DFT results

strontium cadmium antimonide (Sr₂CdSb₂) (Cmc2₁, orthorhombic), constrained to the Ba₂CdSb₂ lattice / HSE12s / theoretical energy band gap: 0.96 eV
intermetallic PdHgCu₃ (C2/c, monoclinic) / HSE06 / theoretical energy band gap: 0.00 eV
intermetallic MgNi₂Ga (Fm3̄m, cubic) / LAK / theoretical energy band gap: 0.00 eV
pyrite-type SnO₂, shear strain of +1.12% between the [110] and [001] directions / AM05 / theoretical energy band gap: 0.79 eV [observed: unstrained SnO2 (rutile, P42/mnm): band gap 3.5 eV]
In4NP2As (Pmm2), Pmm2 order with 29% unlike pairs / HSE06 / theoretical energy band gap: 0.24 eV
intermetallic VCo₂Pt (P4/mmm, tetragonal) / optB86b-vdW+SOC (remark: doubtful) / theoretical energy band gap: 0.00 eV
Nb2Ti3V4 (P-3m1), -1% biaxial strain in the (0001) plane / HISS / theoretical energy band gap: 0.00 eV
wurtzite SiGe (P63mc) / GW (G0W0 from PBE) / theoretical energy band gap: 0.84 eV [observed: Si0.5Ge0.5 (alloy, amorphous): optical gap 1.45 eV (film, hydrogenated a-Si,Ge:H, about 50 at.% Ge, glow discharge, Tauc plot)]
Ca₂Cu₂PAs (P6̄m2, hexagonal) / HSE06 / theoretical energy band gap: 0.50 eV
A15 Mo₃Pt (Pm3̄n, cubic) / HSE03 / theoretical energy band gap: 0.00 eV [observed: band gap 0 eV (A15, a metal, no gap)]
CsSnBr3 (P4/mbm), +3% biaxial strain in the (001) plane / HSE06 / theoretical energy band gap: 1.22 eV
HgBe2SeTe2 (C222) / optB88-vdW / theoretical energy band gap: 0.00 eV